Calculated properties

Calculations on Fe$_{B}$ in BN in No. 216 (net spin moment: 0 μB for charge +1, 1 μB for charge 0, metastable defect configuration for charge 0) with HISS (remark: a lower electronic state was found; such values missed their lab check) yield an emission width at 0 K (electron capture at charge +1) of 0.56 eV and an emission width at 0 K (hole capture at charge 0) of 0.57 eV.
With DD-r2SCAN, we obtain for Sn$_{Hf}$-H$_{i}$ in monoclinic HfO$_{2}$ in No. 14 (net spin moment: 1 μB for charge 0, 0 μB for charge -1, metastable defect configuration for charge 0) (remark: one charge is never the lowest (negative U); it has rearranged away from the named sites; one vibration describes it poorly; the host also self-traps holes; such values missed their lab check) an emission width at 0 K (hole capture at charge -1) of 0.57 eV.
With HISS, we obtain for Mg on Si's site next to interstitial Li in α-quartz SiO2 in P3221 (net spin 2 μB at charge +1 and 1 μB at charge 0) (remark: the spin is unsure; such values missed their lab check) an emission width at 0 K (electron capture at charge +1) of 0.73 eV.
With HISS, we obtain for Au$_{Si}$-Li$_{i}$ in diamond cubic Si (spin-polarized, total moment 2 μB at charge state 0 and 1 μB at charge state -1) (remark: the spin is unsure; such values missed their lab check) an emission width at 0 K (hole capture at charge -1) of 0.11 eV.
With HISS, we obtain for Ge on Al's site in zinc-blende AlAs in F-43m (net spin 0 μB at charge +1 and 1 μB at charge 0) (remark: such values missed their lab check) an emission width at 0 K (hole capture at charge 0) of 0.19 eV.
Calculations on H$_{i}$ in bixbyite Sc$_{2}$O$_{3}$ (spin-polarized, total moment 1 μB at charge state 0 and 0 μB at charge state -1) with r²SCAN (remark: one charge is never the lowest (negative U); such values missed their lab check) yield an emission width at 0 K (electron capture at charge 0) of 0.65 eV.
With DD-r2SCAN, we obtain for N$_{C}$-Va$_{C}$ in cubic diamond (C) (spin-polarized, total moment 0 μB at charge state +1 and 1 μB at charge state 0) (remark: may be a broken-symmetry spin state; such values missed their lab check) an emission width at 0 K (electron capture at charge +1) of 0.26 eV and an emission width at 0 K (hole capture at charge 0) of 0.22 eV.
With HISS, we obtain for Hf$_{In}$-Va$_{Ga}$ in InGaZnO$_{4}$ in No. 10 (ordered cations, on the In site with 6 O neighbours (mean 2.19 Å), spin 0 μB at q = +2 and 1 μB at q = +1, metastable configuration at q = +2 and +1) (remark: the same atoms are lower as another defect; the spin is unsure; may be a broken-symmetry spin state; an unsure charge correction; such values missed their lab check) an emission width at 0 K (electron capture at charge +2) of 0.50 eV.
Calculations on Au$_{Si}$ in 3C-SiC (spin-polarized, total moment 1 μB at charge state +2 and 2 μB at charge state +1) with r²SCAN (remark: one charge would lose its carrier to a band; such values missed their lab check) yield an emission width at 0 K (electron capture at charge +2) of 0.29 eV.
Calculations on Ir on In's site in bixbyite In2O3 in Ia-3 (on the In site with 6 O neighbours at a mean 2.18 Å, net spin 2 μB at charge +2 and 1 μB at charge +1) with DD-r2SCAN (remark: the host also self-traps holes; such values missed their lab check) yield an emission width at 0 K (hole capture at charge +1) of 0.41 eV.
Calculations on Ge on Si's site next to interstitial H in beta-Si3N4 in P63/m (net spin 1 μB at charge -2 and 0 μB at charge -3, in a metastable form at charge -2) with DD-r2SCAN (remark: it has rearranged away from the named sites; one charge is never the lowest (negative U); the pair isn't bound at some charges; such values missed their lab check) yield an emission width at 0 K (hole capture at charge -3) of 0.55 eV.
Calculations on Be$_{Ga}$ in beta-Ga$_{2}$O$_{3}$ (4-coordinate Ga site, mean Ga–O bond length 1.84 Å, spin-only moments 2 μB (charge +1) and 1 μB (charge 0)) with DD-r2SCAN (remark: the same atoms are lower as another defect; such values missed their lab check) yield an emission width at 0 K (electron capture at charge +1) of 0.58 eV.
Calculations on Mg$_{Hf}$-Va$_{O}$ in ordered Hf$_{0.5}$Zr$_{0.5}$O$_{2}$ in No. 7 (O site, 2 Hf + 2 Zr neighbours at a mean 2.19 Å, net moment 1 μB at charge -1 and 0 μB at charge -2, metastable form at charge -1) with DD-r2SCAN (remark: such values missed their lab check) yield an emission width at 0 K (electron capture at charge -1) of 0.47 eV.
With r²SCAN, we obtain for Sn$_{Zr}$ in baddeleyite (ZrO$_{2}$) (spin-polarized, total moment 1 μB at charge state -1 and 0 μB at charge state -2) (remark: one charge is never the lowest (negative U); the host also self-traps holes; such values missed their lab check) an emission width at 0 K (hole capture at charge -2) of 0.55 eV.
With HSE, we obtain for Fe$_{i}$ in sapphire (Al$_{2}$O$_{3}$) (net spin moment: 0 μB for charge +2, 1 μB for charge +1, metastable defect configuration for charge +1) (remark: the spin is unsure; a lower electronic state was found; such values missed their lab check) an emission width at 0 K (electron capture at charge +2) of 0.86 eV and an emission width at 0 K (hole capture at charge +1) of 0.85 eV.
Calculations on C$_{N}$-Va$_{Al}$ in wurtzite AlN in No. 186 (net spin moment: 1 μB for charge +1, 0 μB for charge 0, metastable defect configuration for charge +1) with HSE (remark: it has rearranged away from the named sites; one charge is never the lowest (negative U); the same atoms are lower as another defect; such values missed their lab check) yield an emission width at 0 K (electron capture at charge +1) of 0.57 eV and an emission width at 0 K (hole capture at charge 0) of 0.47 eV.
With HSE, we obtain for Ta on Ga's site in zinc-blende GaAs in F-43m (net spin 0 μB at charge +2 and 1 μB at charge +1) (remark: such values missed their lab check) an emission width at 0 K (electron capture at charge +2) of 0.12 eV.
Calculations on B$_{Ga}$-Li$_{Ga}$ in wurtzite GaN (spin-polarized, total moment 1 μB at charge state -1 and 0 μB at charge state -2) with HISS (remark: such values missed their lab check) yield an emission width at 0 K (electron capture at charge -1) of 0.52 eV and an emission width at 0 K (hole capture at charge -2) of 0.50 eV.
With HSE, we obtain for Re$_{Ti}$ in rutile (TiO$_{2}$) (spin-polarized, total moment 3 μB at charge state 0 and 4 μB at charge state -1) (remark: the spin is unsure; depends on the cell's size; the host also self-traps holes; such values missed their lab check) an emission width at 0 K (hole capture at charge -1) of 0.53 eV.
With HSE, we obtain for Ge on La's site in hexagonal La2O3 in P-3m1 (net spin 1 μB at charge 0 and 0 μB at charge -1, in a metastable form at charge 0) (remark: one charge is never the lowest (negative U); such values missed their lab check) an emission width at 0 K (electron capture at charge 0) of 0.53 eV.
Calculations on Sc on Si's site in Si2N2O in Cmc21 (net spin 1 μB at charge 0 and 0 μB at charge -1) with DD-r2SCAN (remark: such values missed their lab check) yield an emission width at 0 K (electron capture at charge 0) of 0.66 eV.
Calculations on Fe$_{Sn}$ in tetragonal rutile SnO$_{2}$ (spin-polarized, total moment 3 μB at charge state +1 and 4 μB at charge state 0) with HSE (remark: a lower electronic state was found; such values missed their lab check) yield an emission width at 0 K (electron capture at charge +1) of 0.57 eV.
With r²SCAN, we obtain for Sb$_{Si}$-Va$_{Si}$ in zinc blende Si$_{0.5}$Ge$_{0.5}$ (chemically ordered alloy, total spin moment of 1 μ_B in the 0 charge state and 2 μ_B in the -1 charge state) (remark: the same atoms are lower as another defect; the spin is unsure; such values missed their lab check) an emission width at 0 K (electron capture at charge 0) of 0.08 eV and an emission width at 0 K (hole capture at charge -1) of 0.03 eV.